Simulation summary

r2SCAN+rVV10 gives tungsten(V) oxytribromide (WOBr3) in No. 12 (ε_[100] = +1%, uniaxial) a density of states within about 0.2 eV of the Fermi level of 0.887 states/eV per atom.

r2SCAN+SOC gives Hf2MoAu in No. 123 a density of states within about 0.2 eV of the Fermi level of 0.740 states/eV per atom and a mean Fermi velocity of 4.078 10⁵ m/s.

DFT (PBEsol) predicts that strontium pernitride (SrN2) in No. 139 has a density of states within about 0.2 eV of the Fermi level of 0.483 states/eV per atom, a mean Fermi velocity of 5.400 10⁵ m/s, a Drude plasma energy (mean over directions) of 5.238 eV, a Drude plasma energy (in the basal plane) of 4.376 eV, a Drude plasma energy (along c) of 6.633 eV and a resistivity times mean free path, ρλ (mean over directions) of 10.75 10⁻¹⁶ Ω m².

r2SCAN meta-GGA predicts that LuTiSn in No. 129 has a density of states within about 0.2 eV of the Fermi level of 0.800 states/eV per atom, a Drude plasma energy (mean over directions) of 2.498 eV, a Drude plasma energy (in the basal plane) of 2.752 eV, a Drude plasma energy (along c) of 1.890 eV, a resistivity times mean free path, ρλ (mean over directions) of 23.63 10⁻¹⁶ Ω m² and a resistivity times mean free path, ρλ (in the basal plane) of 19.28 10⁻¹⁶ Ω m².

r2SCAN meta-GGA predicts that YAu2Si2 in No. 139 has a density of states within about 0.2 eV of the Fermi level of 0.224 states/eV per atom, a shear modulus (Hill average) of 49.20 GPa, a Young's modulus (Hill average) of 130.8 GPa, an elastic constant C11 of 186.8 GPa, an elastic constant C12 of 74.27 GPa and an elastic constant C13 of 109.2 GPa.

r2SCAN+rVV10 predicts that Nb5Cr in No. 65 (at a pressure of 15 GPa) has a density of states within about 0.2 eV of the Fermi level of 1.121 states/eV per atom.

r2SCAN meta-GGA gives ordered Sn0.3Ge0.7 in No. 160 a density of states within about 0.2 eV of the Fermi level of 0.085 states/eV per atom.

DFT-LDA predicts that ordered Sc2In0.5Al0.5 in No. 187 (+1.5% [0001]/[1-100] shear strain) has a density of states within about 0.2 eV of the Fermi level of 1.417 states/eV per atom.

DFT-LDA gives Ga3AlP2Sb2 in P3m1 a density of states within about 0.2 eV of the Fermi level of 0.051 states/eV per atom.

rVV10 predicts that BiSbAs2 in No. 160 (ε_[1-100] = +1%, uniaxial) has a density of states within about 0.2 eV of the Fermi level of 0.174 states/eV per atom, a mean Fermi velocity of 4.794 10⁵ m/s, an energy relative to the unstrained cell of 0.532 meV/atom and a uniaxial stress, positive in tension of 0.577 GPa.

HSE06 hybrid DFT gives MgLaZn2Cd in No. 119 a density of states within about 0.2 eV of the Fermi level of 0.623 states/eV per atom.

DFT (PBEsol) predicts that Sc6O in No. 162 (ε_[0001] = -3%, uniaxial) has a density of states within about 0.2 eV of the Fermi level of 1.390 states/eV per atom, an energy relative to the unstrained cell of 6.645 meV/atom and a uniaxial stress, positive in tension of -3.642 GPa.